DFT results

* low-density non-crystalline InGaZnO4 (mass density 4.75 g/cm³), O atom (bonded to 2 In and 1 Ga; 3.38 Å from the defect) at an O vacancy holding one H (charge +1; as H on metal; the missing O was bonded to 1 In, 1 Ga and 1 Zn; nearest metals Zn at 1.8 Å, Ga at 2.2 Å, In at 2.2 Å, Ga at 3.2 Å and Zn at 3.7 Å): DFT-r2SCAN (remark: such values missed their lab check; a learned potential made the glass) quadrupole coupling C_Q of ¹⁷O 4.43 MHz, field-gradient asymmetry η 0.34